Calculated properties

R-type (parallel) bilayer GaSe sliding from the AbbA BccB state to the AbbA CaaC state, at 2 GPa vertical pressure, sites listed from the bottom up, capitals for anions by LDA (remark: not checked against measurements) → shear domain wall energy (Frenkel-Kontorova model) 1.056 eV/nm, line energy of a tensile domain wall in the Frenkel-Kontorova model 1.709 eV/nm, tensile domain-wall width w from the Frenkel-Kontorova (FK) model 4.50 nm
molybdenum (Mo) (space group Im-3m), ordered alloy formed by replacing 1 out of every 16 Mo atoms with Mn, uncharged Mo15Mn ordered cell, symmetry Pm-3m, pulled along [100] under uniaxial stress by PBEsol (remark: not checked against measurements; may be of another magnetic state; earlier instabilities weren't tested) → ideal tensile strength σ_ideal at the first Cauchy stress maximum 26.8 GPa, engineering tensile strain at peak stress 12.5 %, Δσ_ideal/σ_ideal(pure host) -11.1 %
gaseous BH(OiPr), name: hydrido(isopropoxo)boron by G0W0@ωB97X-D3(BJ)//ωB97X-D3(BJ) (remark: not checked against measurements) → binding energy of occupied level 13 counted down from the HOMO, degenerate levels counted once 18.3 eV, binding energy of occupied level 14 counted down from the HOMO, degenerate levels counted once 20.4 eV, binding energy of occupied level 15 counted down from the HOMO, degenerate levels counted once 23.0 eV, binding energy of occupied level 16 counted down from the HOMO, degenerate levels counted once 25.4 eV, binding energy of occupied level 17 counted down from the HOMO, degenerate levels counted once 32.1 eV
an O dangling bond (backed by one Si) with added F near the interface of SiO2 on Si(001), 4.0 Å into the amorphous SiO2 from interface 1 by HISS (remark: one site in one model; the site was built around H, so may be tight; a lower structure may be missing; the passivant doesn't stay bonded at the defect; the defect moves or rebonds away from this site; not checked against measurements) → energy of the passivation reaction with respect to free F2 molecules, for a Fermi level at the center of the Si bandgap (negative values exothermic) -1.22 eV, energy change on passivation by HF, giving off 1/2 H2, with the Fermi level at the centre of the silicon band gap (negative if energy is released) 1.82 eV
interstitial hydrogen near the interface of an Al2O3 layer on In-terminated InAs(001), 0.1 Å into the amorphous Al2O3 from interface 2, the lower cation-terminated (001) face of InAs against Al2O3, bonded to 1 O at charge +1, bonded to 1 O at charge -1 by HSE06 (remark: one site in one model; the H stays a proton, with its electrons on the stack's own atoms) → net spin moment, q = -1 0.00 μ_B, d_min of the H atom (bond to O, q = -1) 0.972 Å, intrinsic atomic orbital (IAO) partial charge of H in charge state -1 0.37 e
amorphous 2:3:1 indium-gallium-zinc oxide, 22 O atoms (those within 4 Å of the defect) at an O vacancy with one H 5.5 Å away (charge +1; as H on metal; the missing O was bonded to 1 In and 2 Ga; the metals nearest to the vacant site are Ga at 1.8 Å, Ga at 2.1 Å, In at 2.3 Å, Ga at 2.8 Å and Ga at 3.3 Å) by r2SCAN (remark: not checked against measurements; a learned potential made the glass; without the cell's charged background, about 0.2 eV higher per unit of positive charge) → mean initial-state chemical shift in O 1s binding energy with respect to the same sites in the defect-free host 0.11 eV
rhombohedral yttrium oxyfluoride (space group R-3m), gold in an interstitial position by r²SCAN with HSE06 band edges (remark: a lower state may be missing; spin-orbit coupling matters here, and is left out; less sure for a partly filled d or f shell; an unsure finite-size correction; the carriers may be the host's own; a charge may not be stable; the host's gap may be too narrow) → (4+/3+) level relative to the valence band maximum 0.48 eV, (4+/3+) level's depth below the conduction band minimum 6.16 eV
amorphous 4:2:3 indium-gallium-zinc oxide, hydroxyl's O at interstitial H (charge +1) by HSE06 ΔSCF on r²SCAN geometries (remark: a learned potential made the glass; without the cell's charged background, about 0.2 eV higher per unit of positive charge; some sites aren't minima in HSE06; some sites include a lasting rearrangement of the glass) → O 1s BE shift vs. the defect-free film's O mean (average of 24 sites) 1.41 eV, O 1s BE shift vs. the defect-free film's O mean (lowest of 24 sites) 0.62 eV, maximum ΔEB(O 1s) over 24 sites, referenced to the mean for O in the defect-free film 1.98 eV, site-averaged O 1s CLS in 3-fold indium coordination (4 sites, site BE minus mean O BE in the defect-free film) 1.61 eV
amorphous-phase CaMgSi2O6, reaction Si-O + NH3 → Si-NH2 + H-O of one molecule with one Si-O bond, at a representative 1.68 Å Si–O bond, with the attacked Si coordinated by 4 O, and the leaving O by 2 Si and 1 Mg at 96° and 126° to that bond by PBE0-D3(BJ) on r²SCAN+rVV10 geometries (remark: barely checked against measurements; a learned potential made the glass; other bonds change too; probably about 0.2 eV too low, to judge by coupled cluster on molecules; the search is unsure in glasses with a metal; includes the molecule's move from another atom, where it may react more easily) → barrier height from the molecule's lowest-energy configuration adjacent to the bond 1.04 eV
gaseous Sn(OH)2, name: dihydroxotin by binary-encounter-Bethe (BEB) theory on G0W0 levels//ωB97X-D3(BJ) (remark: not checked against measurements) → Maxwellian electron-impact ionization rate coefficient at Te = 2 eV 2.2e-16 m³/s, Maxwellian electron-impact ionization rate coefficient at Te = 3 eV 1.8e-15 m³/s, Maxwellian electron-impact ionization rate coefficient at Te = 5 eV 1.2e-14 m³/s, Maxwellian electron-impact ionization rate coefficient at Te = 10 eV 5.8e-14 m³/s
AlN:Zn,Ge (12.5 and 12.5 cat%, respectively), layered hexagonal structure with the layers fixed flat, fully relaxed, single Al36Zn6Ge6N48 SQS by PBEsol (remark: not checked against measurements) → unit-cell parameter a 3.312 Å, cell length c 4.266 Å
hydroxylated α-cristobalite SiO2(101) (single silanols, 4.9 OH/nm²), band of the Si-O stretch of OH bonded to Si (mixed with the bend of OH bonded to Si; motion of the slab's own bonds; 6 modes per cell) at the reacting site before the step Ru(chd)(CO)3 → Ru(chd)(CO)2* + CO (chd = 1,3-cyclohexadiene), in-plane cell area of 1.6 nm² by PBEsol (remark: not checked against measurements) → integrated IR absorption intensity per cell, polarised along the surface normal 380 km/mol
gaseous GaMe2(NMe2), name: (dimethylamido)dimethylgallium by G0W0@ωB97X-D3(BJ)//ωB97X-D3(BJ) (remark: not checked against measurements) → binding energy of occupied level 2 counted down from the HOMO, degenerate levels counted once 9.9 eV, binding energy of occupied level 3 counted down from the HOMO, degenerate levels counted once 10.7 eV, binding energy of occupied level 4 counted down from the HOMO, degenerate levels counted once 12.8 eV, binding energy of occupied level 5 counted down from the HOMO, degenerate levels counted once 13.5 eV, binding energy of occupied level 6 counted down from the HOMO, degenerate levels counted once 13.8 eV, binding energy of occupied level 7 counted down from the HOMO, degenerate levels counted once 14.9 eV
OH-terminated α-Al2O3(0001) with 15.3 bridging OH nm⁻², band of the O-H stretch of weakly hydrogen-bonded OH bonded to two Al (the higher in wavenumber of 2 such; one mode per cell) at the reacting site before the step O-H* + O-SiMe2(NMe2)* → (O)2SiMe2* + HNMe2 (earlier: SiMe2(NMe2)2 binds at O-H and loses NMe2 as HNMe2), in-plane cell area of 1.4 nm² by PBEsol (remark: not checked against measurements; rough, from few k-points) → IR intensity per cell summed over both in-plane directions 15 km/mol
ditungsten carbide (W2C) (space group P-31m), Hf impurity, Δμi ≤ 0 and vacancy E_f ≥ 0 as the only bounds on the rich limits, no limits from other compounds by r2SCAN (remark: this method missed its lab check) → activation energy for W-vacancy-mediated diffusion at equilibrium under W-rich conditions, referenced to the most stable site 4.38 eV, Q (V_W mechanism, equilibrium, C-rich, from the most stable site) 4.34 eV
HfO2:Ca (Pca2₁, 6.25% cation-site substitution, 3.12% of O sites vacant for charge balance), (001)-oriented film at -2% biaxial strain, single Hf30Ca2O62 special quasirandom structure, lowest unconstrained polarization-switching path found for 32 formula units by PBEsol (remark: not checked against measurements; the path passes a structure below both polar states) → polarization reversal barrier 25.9 meV per formula unit
TS of the protolysis BCl2NH2(g) + NH3(g) → BCl(NH2)2(g) + HCl(g), S = 0 pathway by ωB97X-D3(BJ) → absolute frequency of the imaginary mode 322 cm^-1, overall charge on the first reactant's atoms by Hirshfeld (stockholder) partitioning -0.34 e
amorphous In-Ga-O with In:Ga = 1:2, Ga atom (bonded to 4 O; 2.09 Å from the defect) at an O vacancy (charge +2; the missing O was bonded to 3 Ga; nearest metals Ga at 2.1 Å, Ga at 2.4 Å, Ga at 2.5 Å, In at 3.2 Å and Ga at 3.3 Å) by r2SCAN (remark: such values missed their lab check; a learned potential made the glass) → C_Q (e²qQ/h) of ⁷¹Ga 33.7 MHz, EFG asymmetry parameter η 0.38
H loss from adsorbed Si3H8 to give SiH3SiH2SiH2* and H* on the Co/Si termination of CoSi(100) after preadsorption of 8.5 Cl atoms nm⁻², in-plane cell area 1.17 nm² by r²SCAN+rVV10//rev-vdW-DF2 (remark: not checked against measurements; the surface itself rearranges; it may split as it lands; the layer rearranges into a higher form than its reference, and a lower one may exist; the slab's lower magnetic state isn't used) → surface reaction energy ΔE, each adsorbate in its own cell 0.54 eV
amorphous Ga-Zn-O with Ga:Zn = 1:5, O atom (bonded to 4 Zn; 3.12 Å from the defect) at an O vacancy holding one H (charge +1; as H on metal; the missing O was bonded to 5 Zn; nearest metals Zn at 1.9 Å, Zn at 2.3 Å, Zn at 2.3 Å, Zn at 2.4 Å and Zn at 2.7 Å) by r2SCAN (remark: such values missed their lab check; a learned potential made the glass) → C_Q (e²qQ/h) of ¹⁷O 3.07 MHz, EFG asymmetry parameter η 0.78
the reaction MoF6* → MoF5* + F* on Si-terminated tetragonal MoSi2(112) precovered with 4.8 I per nm², 1.24 nm² cell by harmonic transition-state theory on optB88-vdW//rev-vdW-DF2 (remark: the same calculation in rev-vdW-DF2 missed its lab check on clean surfaces' barriers; the surface itself rearranges; the layer rearranges into a higher form than its reference, and a lower one may exist; a ligand has nearly left the adsorbed molecule; may be too fast, as any rise to the separated fragments isn't counted) → lg(k_fwd/s⁻¹) at 200 °C 9.9, lg(k_fwd/s⁻¹) at 300 °C 10.4, lg(k_fwd/s⁻¹) at 400 °C 10.7
tetragonal (P42/nmc) HfO2 with Sr on 3.12% of the cation sites, compensating vacancies on 1.56% of the O sites and uncompensated vacancies on 1.56% of the O sites, stress-free, one quasi-random Hf31SrO62 cell by r2SCAN (remark: not checked against measurements; the tetragonal cell is distorted, and is tetragonal only on average) → ⟨ε∞⟩ 4.81
a bilayer of ZrSSe (Se-Zr-S from the bottom) on HfSe2 in AbC AbC stacking, sites lettered from the bottom, anions in capitals, strained to a common lattice by optB86b-vdW (remark: not checked against measurements; sensitive to the choice of valence shells) → interlayer spacing d (between the facing atomic planes) 2.997 Å
third transition state in the aqueous oxidation of the Si-Si bond of Si(SiH3)F2-SiH3 (a cluster model of silicon) by H2O2, 1 further explicit water, etchant at 1 mol/L, multistep oxidation; at this point: Si-O forms, Si-Si breaks, O-O breaks and H transfer by ωB97M-V/SMD//B3LYP-D4 (remark: a structure keeps a stray imaginary mode) → Wiberg bond index (WBI) for the Si-Si bond to the departing group 0.81, partial charge on the central Si from IAO population analysis 1.23 e, intrinsic atomic orbital (IAO) charge of the departing silicon 0.33 e